A Ga atom (bonded to 4 O; 3.46 Å from the defect) at interstitial H (charge -1; as H on metal; nearest metals Zn at 1.7 Å, In at 1.9 Å, Ga at 2.9 Å, In at 3.1 Å and Ga at 3.5 Å) in melt-quenched amorphous InGaZnO4 (quench rate 270 K/ps) was studied in r2SCAN (remark: not checked against measurements; a learned potential made the glass; usually not the lowest form at this charge; includes a lasting rearrangement of the glass; without the cell's charged background, about 0.2 eV higher per unit of positive charge; with the core hole its sign may differ), where its initial-state Ga 1s binding-energy shift (relative to its element's mean in the defect-free film) equals -0.09 eV and its initial-state Ga 1s binding-energy shift (relative to the same atom without the defect) equals -0.13 eV.
Within harmonic transition-state theory on RPBE//rev-vdW-DF2, the elementary step CF3C(O)2CC(CF3)O* + * → CF3C(O)CC(CF3)O* + O* on Rh(211) is found to have a log10 of the forward rate constant in s⁻¹ (200 °C) of 10.5, a log10 of the forward rate constant in s⁻¹ (300 °C) of 11.0, a log10 of the forward rate constant in s⁻¹ (400 °C) of 11.3 and a log10 of the backward rate constant in s⁻¹ (300 °C, per site at unit coverages) of 4.1.
a free-standing (001) film of 7 cation layers cut from polar orthorhombic (Pca21) HfO2 (polar axis c, bare, faces named by its polarization as cut) was studied in r2SCAN+rVV10 (remark: not checked against measurements; the film left that phase as it relaxed, and what it became depends on the search), where its excess energy per surface area (mean of both faces, relative to the crystal) equals 2.008 J/m², its energy relative to the bulk monoclinic (P21/c) phase equals 513.8 meV per cation and its vacuum level at the polarization's positive face minus that at its negative face equals -0.06 eV.
the gas-phase dissociative electron attachment e⁻ + AuCl(PMe3) → Au(PMe3) + Cl⁻ was studied in r2SCAN-D4//ωB97X-D3(BJ) (remark: not checked against measurements), where its thermochemical threshold energy at 0 K equals 1.09 eV.
Within RPBE//rev-vdW-DF2, sapphire (aluminium oxide) (remark: not checked against measurements) is found to have a harmonic enthalpy of formation at 298 K (from solid Al and O2 gas at 1 bar) of -2.743 eV/atom.
Within DD-RSH-CAM, P_i in LiNbO3-type lithium metatantalate (remark: a lower state may be missing; this method missed its lab check) is found to have a highest stable charge of 5 e and a lowest stable charge of -3 e.
SrZrO3 (perovskite, 8 f.u. cell, 2 Ca in place of Sr) (one quasi-random cell, stress-free, space group P21/m, pseudocubic axes a ≤ b ≤ c) was studied in PBEsol on r2SCAN+rVV10 geometries (remark: this method missed its lab check), where its optical permittivity along a equals 4.65, its optical permittivity along b equals 4.67 and its optical permittivity along c equals 4.71.
Within B2GP-PLYP-D3(BJ)//ωB97X-D3(BJ), electron-impact ion-pair formation from gas-phase TiCl(NH2) giving Ti(NH2)⁺ and Cl⁻ (remark: not checked against measurements) is found to have a thermochemical threshold energy at 0 K of 7.81 eV.